orthorhombic Ca6Si5N2 [Pmmn] was studied in DFT (r2SCAN), where its interband part of Im ε(ω) at a photon energy of 0.5 eV equals 8.0, its interband part of Im ε(ω) at a photon energy of 0.75 eV equals 6.8, its interband part of Im ε(ω) at a photon energy of 1 eV equals 6.2, its interband part of Im ε(ω) at a photon energy of 1.25 eV equals 3.6, its interband part of Im ε(ω) at a photon energy of 1.5 eV equals 3.0 and its interband part of Im ε(ω) at a photon energy of 2 eV equals 6.7. tetragonal Nb5Pt4Au [P4/mmm] was studied in DFT (r2SCAN), where its interband part of Im ε(ω) at a photon energy of 3 eV equals 16 and its interband part of Im ε(ω) at a photon energy of 5 eV equals 13. Within DFT (r2SCAN), LaNi4Sn [Cmmm] is found to have an interband part of Im ε(ω) at a photon energy of 3 eV of 9.2 and an interband part of Im ε(ω) at a photon energy of 5 eV of 6.5. tetragonal TaVMn2 [P4/mmm] was studied in DFT (r2SCAN), where its interband part of Im ε(ω) at a photon energy of 3 eV equals 34 and its interband part of Im ε(ω) at a photon energy of 5 eV equals 15. Within DFT (r2SCAN), Y3Pt4Ga2 [C2/m] is found to have an interband part of Im ε(ω) at a photon energy of 3 eV of 9.5 and an interband part of Im ε(ω) at a photon energy of 5 eV of 8.9. Within DFT (r2SCAN), tetragonal SrRuAsF [P4/nmm] is found to have an interband part of Im ε(ω) at a photon energy of 0.5 eV of 1.6, an interband part of Im ε(ω) at a photon energy of 0.75 eV of 4.4, an interband part of Im ε(ω) at a photon energy of 1 eV of 4.0, an interband part of Im ε(ω) at a photon energy of 1.25 eV of 4.3, an interband part of Im ε(ω) at a photon energy of 1.5 eV of 4.1 and an interband part of Im ε(ω) at a photon energy of 2 eV of 14. orthorhombic YScZn4 [Immm] was studied in DFT (r2SCAN), where its interband part of Im ε(ω) at a photon energy of 0.5 eV equals 57, its interband part of Im ε(ω) at a photon energy of 0.75 eV equals 36, its interband part of Im ε(ω) at a photon energy of 1 eV equals 20, its interband part of Im ε(ω) at a photon energy of 1.25 eV equals 17, its interband part of Im ε(ω) at a photon energy of 1.5 eV equals 17 and its interband part of Im ε(ω) at a photon energy of 2 eV equals 11. Within DFT (r2SCAN), tetragonal CrIr5P [P4/mmm] is found to have an interband part of Im ε(ω) at a photon energy of 3 eV of 27 and an interband part of Im ε(ω) at a photon energy of 5 eV of 9.1. Within DFT (r2SCAN), Co3Pt [Pmm2] is found to have an interband part of Im ε(ω) at a photon energy of 3 eV of 14 and an interband part of Im ε(ω) at a photon energy of 5 eV of 6.4. monoclinic Mg8RuZn2 [C2/m] was studied in DFT (r2SCAN), where its interband part of Im ε(ω) at a photon energy of 0.5 eV equals 116, its interband part of Im ε(ω) at a photon energy of 0.75 eV equals 64, its interband part of Im ε(ω) at a photon energy of 1 eV equals 41, its interband part of Im ε(ω) at a photon energy of 1.25 eV equals 32, its interband part of Im ε(ω) at a photon energy of 1.5 eV equals 30 and its interband part of Im ε(ω) at a photon energy of 2 eV equals 24. orthorhombic TaNiRuRh [Pmmm] was studied in DFT (r2SCAN), where its interband part of Im ε(ω) at a photon energy of 3 eV equals 25 and its interband part of Im ε(ω) at a photon energy of 5 eV equals 10. Within DFT (r2SCAN), monoclinic NbW4 [C2/m] is found to have an interband part of Im ε(ω) at a photon energy of 3 eV of 21 and an interband part of Im ε(ω) at a photon energy of 5 eV of 22. SrCaAg2Bi2 [P-3m1] was studied in r²SCAN+rVV10, where its interband part of Im ε(ω) at a photon energy of 3 eV equals 14 and its interband part of Im ε(ω) at a photon energy of 5 eV equals 5.8. trigonal EuMn2O8 [P-3m1] was studied in r²SCAN+rVV10, where its interband part of Im ε(ω) at a photon energy of 3 eV equals 6.0 and its interband part of Im ε(ω) at a photon energy of 5 eV equals 4.0. rhombohedral Ti2Ir3Ga2 [R-3m] was studied in DFT (r2SCAN), where its interband part of Im ε(ω) at a photon energy of 3 eV equals 23 and its interband part of Im ε(ω) at a photon energy of 5 eV equals 14. ZnSn4Sb5 [R3m] was studied in r²SCAN+rVV10, where its interband part of Im ε(ω) at a photon energy of 3 eV equals 16 and its interband part of Im ε(ω) at a photon energy of 5 eV equals 7.6.